Calculated properties

DFT-r2SCAN run on trigonal ZrSiC₂ (space group P3m1), -1.2% biaxial strain in the (0001) plane finished: energy relative to the unstrained structure = 3.052 meV atom⁻¹, mean in-plane stress (negative in compression) = -3.030 GPa
PET-OMAD-S (machine-learned potential) run on tetragonal BeLiP (space group P4/nmm), -0.75% uniaxial strain along [001] finished: energy relative to the unstrained structure = 0.292 meV atom⁻¹, σ_uniaxial (tensile > 0) = -0.949 GPa
SCAN+rVV10 run on trigonal Y₂CN₂O₂ (space group P-3m1), +6.75% shear strain between [11-20] and [1-100] finished: energy relative to the unstrained structure = 10.04 meV atom⁻¹, σ_shear = 3.281 GPa
DFT-PBEsol run on CsSnGaF6 (space group P1), -1.2% uniaxial strain along [001] finished: energy relative to the unstrained structure = 0.118 meV atom⁻¹, σ_uniaxial (tensile > 0) = -0.169 GPa
DFT-r2SCAN run on monoclinic AuLaSO₂ (space group P2₁), -1.2% biaxial strain in the (001) plane finished: energy relative to the unstrained structure = 1.706 meV atom⁻¹, mean in-plane stress (negative in compression) = -1.131 GPa
MACE-MPA-0+D3(BJ) (machine-learned potential) run on Hf2ZrSSe5 (space group Cm), -2% biaxial strain in the (001) plane finished: energy relative to the unstrained structure = 8.412 meV atom⁻¹, mean in-plane stress (negative in compression) = -2.985 GPa
TM run on gurimite (V₂Ba₃O₈), -1% biaxial strain in the (0001) plane finished: energy relative to the unstrained structure = 1.380 meV atom⁻¹, mean in-plane stress (negative in compression) = -1.278 GPa
MACE-MPA-0 (machine-learned potential) run on tetragonal Ni₂ReTi₃ (space group P4/mmm), -1.5% uniaxial strain along [100] finished: energy relative to the unstrained structure = 1.580 meV atom⁻¹, σ_uniaxial (tensile > 0) = -2.350 GPa
DFT-PBEsol run on rhombohedral ordered In₀.₄Al₀.₆N (space group R3m), -1% biaxial strain in the (0001) plane finished: energy relative to the unstrained structure = 2.800 meV atom⁻¹, mean in-plane stress (negative in compression) = -3.675 GPa
DFT (LDA) run on rhombohedral ordered In₀.₆Al₀.₄P₀.₆Sb₀.₄ (space group R3m), +2.25% shear strain between [11-20] and [0001] finished: energy relative to the unstrained structure = 1.116 meV atom⁻¹, σ_shear = 0.608 GPa
DFT-r2SCAN run on tetragonal Ga₃P₂Sb (space group I-4m2), +0.8% biaxial strain in the (001) plane finished: energy relative to the unstrained structure = 1.052 meV atom⁻¹, mean in-plane stress (negative in compression) = 0.992 GPa
MACE-MPA-0 (machine-learned potential) run on orthorhombic Au₂Pd₃Zr (space group Cmmm), -2% biaxial strain in the (001) plane finished: energy relative to the unstrained structure = 8.319 meV atom⁻¹, mean in-plane stress (negative in compression) = -4.122 GPa
MACE-MPA-0+D3(BJ) (machine-learned potential) run on orthorhombic ordered In₀.₅Ga₀.₅As₀.₅Sb₀.₅ (space group Pmm2), -4.5% uniaxial strain along [100] finished: energy relative to the unstrained structure = 9.354 meV atom⁻¹, σ_uniaxial (tensile > 0) = -2.327 GPa
DFT-PBEsol run on tetragonal Al₂Sr₃O₆ (space group I4/mmm), +1.6% biaxial strain in the (001) plane, other dimensions held finished: energy relative to the unstrained structure = 6.345 meV atom⁻¹, mean in-plane stress (negative in compression) = 5.077 GPa
DFT-r2SCAN run on tetragonal Ga₂InP₃ (space group I-4m2), -2.4% biaxial strain in the (001) plane finished: energy relative to the unstrained structure = 10.86 meV atom⁻¹, mean in-plane stress (negative in compression) = -3.348 GPa
optB88-vdW run on Ge3S5Se (space group Cm), +3% biaxial strain in the (001) plane finished: energy relative to the unstrained structure = 8.139 meV atom⁻¹, mean in-plane stress (negative in compression) = 1.915 GPa
MACE-MPA-0 (machine-learned potential) run on wurtzite ZnTe, +1% biaxial strain in the (11-20) plane finished: energy relative to the unstrained structure = 1.539 meV atom⁻¹, mean in-plane stress (negative in compression) = 0.823 GPa
PET-OMAD-S (machine-learned potential) run on hexagonal Au₂ScHgSi₂ (space group P-6m2), +4.5% biaxial strain in the (0001) plane, other dimensions held finished: energy relative to the unstrained structure = 50.72 meV atom⁻¹, mean in-plane stress (negative in compression) = 8.480 GPa
vdW-DF-C09 run on trigonal AsSeCl (space group P3m1), +3% biaxial strain in the (0001) plane, other dimensions held finished: energy relative to the unstrained structure = 15.32 meV atom⁻¹, mean in-plane stress (negative in compression) = 3.320 GPa
Stillinger-Weber (force field) run on tetragonal ordered ZnS₀.₅Se₀.₅ (space group P-4m2), +1.6% biaxial strain in the (001) plane finished: energy relative to the unstrained structure = 3.432 meV atom⁻¹, mean in-plane stress (negative in compression) = 1.595 GPa
r²SCAN+D3(BJ)-ATM+SOC run on Au5Sn (space group R32), +1.5% uniaxial strain along [0001], other dimensions held (remark: doubtful: the k-mesh, or the interpolation on it, may be too coarse) finished: energy relative to the unstrained structure = 2.403 meV atom⁻¹, σ_uniaxial (tensile > 0) = 2.784 GPa
PET-OMat-S (machine-learned potential) run on Fe2CrCSn (space group P4/mmm), -1.5% uniaxial strain along [001] finished: energy relative to the unstrained structure = 2.728 meV atom⁻¹, σ_uniaxial (tensile > 0) = -5.036 GPa
DFT-PBEsol run on wurtzite CdSe (space group P6₃mc), -0.75% uniaxial strain along [11-20] finished: energy relative to the unstrained structure = 0.238 meV atom⁻¹, σ_uniaxial (tensile > 0) = -0.315 GPa
AM05 run on Sr4Ti3O10 (space group I4/mmm), +1% biaxial strain in the (001) plane finished: energy relative to the unstrained structure = 2.216 meV atom⁻¹, mean in-plane stress (negative in compression) = 3.017 GPa